First-principles data

[r2SCAN] Cu1 Ga3 Si2 Y3 [P-62m]: interband ε2 (3 eV) = 20, interband ε2 (5 eV) = 7.9
[HSE06] Bi2 S8 Sn3 [C2/m]: calculated least direct gap = 1.00 eV, calculated band gap with spin-orbit coupling = 0.48 eV, calculated least direct gap with spin-orbit coupling = 0.87 eV